Simulation summary

1. SbSF (Pnma, no. 62): r²SCAN+rVV10 shifted to the HSE06 gap refractive index extrapolated to infinite wavelength 2.66, high-frequency dielectric constant 7.10, index of refraction at 589 nm 2.93, long-wavelength birefringence 0.097, optical anisotropy Δn (589 nm) 0.220, direct absorption onset at α = 1 μm⁻¹ 2.24 eV